Computed values

Crystal  Symmetry  Case  Method  Remark  Result
LaLuNiCu  Amm2  -  DFT-PBEsol  -  density of states N(E) averaged over approximately E$_F$ ± 0.2 eV 0.773 states/eV per atom; average band velocity magnitude at E$_F$ 3.260 10⁵ m/s; polycrystalline shear modulus in the Voigt-Reuss-Hill approximation 22.90 GPa; modulus of elasticity (Hill average) 61.81 GPa; intraband plasma frequency ω$_p$ (isotropic average) 3.869 eV; direction-averaged ρλ 12.76 10⁻¹⁶ Ω m²
ZrRuRhGa  F-43m  -  WC  -  density of states N(E) averaged over approximately E$_F$ ± 0.2 eV 0.102 states/eV per atom
RhPt5  C2/m  -  optB88-vdW  -  density of states N(E) averaged over approximately E$_F$ ± 0.2 eV 1.943 states/eV per atom
TaMnCoAl  F-43m  -  DFT (r2SCAN)  -  average volume per atom 12.8 Å3/atom
In4GaN5  R-3m  -  DFT-PBEsol  -  polycrystalline shear modulus in the Voigt-Reuss-Hill approximation 87.23 GPa; modulus of elasticity (Hill average) 226.2 GPa; stiffness matrix element C11 302.7 GPa; stiffness matrix element C12 154.7 GPa; stiffness matrix element C13 96.28 GPa
Cd$_4$MgSeTe$_4$  R3m  -  DFT-PBEsol  -  average volume per atom 32.7 Å3/atom
Mo$_4$ZnGeC$_2$  P-6m2  -  DFT-PBEsol  -  lowest zone-center optical phonon frequency (negative if imaginary) 80.03 cm⁻¹; basal-plane ρ$_e$-ph at 300 K 22.01 micro-ohm cm; phonon-limited resistivity along the c axis at 300 K 180.7 micro-ohm cm; electron-phonon interaction constant lambda 0.603; electronic MFP λ$_e$ (T = 300 K) 3.882 nm
Mg2Au4Se3S5  P1  -  DFT-PBEsol  -  polycrystalline transverse sound velocity 1.890 km s⁻¹; elastic-constant Debye temperature T$_D$ 232.6 K
Zr2TiAu  P4/mmm  -1.6% biaxial strain in the (100) plane  optB86b-vdW  -  average volume per atom 19.4 Å3/atom
CaCuTeF  P4/nmm  -  SevenNet-0 (machine-learned potential)  -  stiffness matrix element C11 92.28 GPa; stiffness matrix element C12 33.58 GPa; stiffness matrix element C13 42.42 GPa; stiffness matrix element C33 79.27 GPa; stiffness matrix element C44 -30.15 GPa
Mg$_2$Pd$_2$Al  Immm  +1.5% uniaxial strain along [001], other dimensions held  EAM (force field)  doubtful: it relaxed to a cell whose proportions differ from the given one's by over 8%; without LO-TO splitting  highest phonon wavenumber at q = 0 (without LO–TO splitting) 295 cm⁻¹
Zr$_6$AlSn  P4/mmm  -  PET-OMAD-S (machine-learned potential)  -  polycrystalline shear modulus in the Voigt-Reuss-Hill approximation 38.05 GPa; modulus of elasticity (Hill average) 100.7 GPa; stiffness matrix element C11 120.7 GPa; stiffness matrix element C12 81.00 GPa; stiffness matrix element C13 82.07 GPa; stiffness matrix element C33 121.0 GPa
SrIrAs  P6$_3$/mmc  -  DFT-PBEsol  -  average volume per atom 22.7 Å3/atom
InB$_2$P$_2$Sb  P3m1  -  revTPSS  -  density of states N(E) averaged over approximately E$_F$ ± 0.2 eV 0.179 states/eV per atom
Cs$_2$H$_2$FCl$_3$  Fmm2  +2.4% uniaxial strain along [100]  DFT (r2SCAN)  -  average volume per atom 28.5 Å3/atom
Mn$_2$BiSe  C2/m  -  DFT-PBEsol  -  total magnetic moment per atom 1.97 μ_B/atom
V$_3$S$_2$Se$_3$Te  Cm  -  rVV10  -  heat of formation -0.69 eV atom⁻¹
Sn$_2$TiTe$_6$  C2/m  -  vdW-DF2  without LO-TO splitting  highest phonon wavenumber at q = 0 (without LO–TO splitting) 185 cm⁻¹
ZrTa2Rh9  P-3m1  -  PET-OMat-S (machine-learned potential)  -  bulk modulus B$_0$ 242 GPa
HfZrGe$_2$O$_8$  I-4m2  -  r2SCAN+D3(BJ)  -  static relative permittivity 13.9
ordered Ge$_{0.25}$Si$_{0.75}$  P-4m2  at 1.5 GPa  DFT-PBEsol  -  lowest zone-center optical phonon frequency (negative if imaginary) 107.9 cm⁻¹
ordered Sr$_{0.5}$Ca$_{0.5}$O$_2$  C2  +3% biaxial strain in the (001) plane  r2SCAN-L  -  average volume per atom 14.4 Å3/atom
Rb$_3$La$_3$S$_3$Te$_2$Se  Cm  on the lattice of K3La3S3Te2Se  HISS  -  calculated E$_{gap}$ 2.87 eV
LaCuS$_2$  P3m1  +1.5% shear strain between [0001] and [1-100]  MACE-MPA-0 (machine-learned potential)  -  lowest zone-center optical phonon frequency (negative if imaginary) 54.52 cm⁻¹
PtCu$_2$Al$_2$  Cm  -  DFT-PBEsol  -  lowest zone-center optical phonon frequency (negative if imaginary) 119.2 cm⁻¹; electron-phonon interaction constant lambda 0.315; electronic MFP λ$_e$ (T = 300 K) 11.68 nm
Hf$_3$C$_2$N  I4/mmm  -  HISS  without LO-TO splitting  highest phonon wavenumber at q = 0 (without LO–TO splitting) 666 cm⁻¹
strontium nitride fluoride (Sr$_2$NF)  Fd-3m  -  DFT-PBEsol  -  electron effective mass m* 0.34 mₑ
NaCu2VSe4  P-42m  -  TM  doubtful  electron effective mass m* 1.65 mₑ
Ca$_2$TeH$_2$  I4/mmm  -  DFT (r2SCAN)  -  average volume per atom 19.0 Å3/atom
AgSnSb  F-43m  +1.5% uniaxial strain along [001]  DFT (r2SCAN)  -  strain energy 0.985 meV per atom; σ$_{uniaxial}$ (tensile > 0) 0.790 GPa
magnesium metastannate (MgSnO$_3$)  P2$_1$/m  +3% biaxial strain in the (001) plane  HSE06+D3(BJ)  without LO-TO splitting  highest phonon wavenumber at q = 0 (without LO–TO splitting) 767 cm⁻¹
Heusler Ru$_2$MnGa  Fm-3m  -  DFT-PBEsol  not the ground state  total magnetic moment per atom 0.54 μ_B/atom